crystal; space group; system; theory; result
RhNiIn₂; P4/mmm; -; MACE-MPA-0 (machine-learned potential); max. Γ phonon freq. (computed cell) 205.6 cm^-1
Cd₃Se₂Te; P3m1; -; MS-B86bl; volume per atom 31 A^3/atom
SrNi₂As₂; I4/mmm; (100) in-plane biaxial strain of -1.5%; optB88-vdW; "D(E) averaged from about 0.2 eV below to about 0.2 eV above E_F 0.591 states/eV per atom; E(ε) − E(0) 3.393 meV per atom; average of the two in-plane principal stresses (tension taken as positive) -2.107 GPa"
Sc2PdAl3; R-3m; -; r²SCAN; volume per atom 17 A^3/atom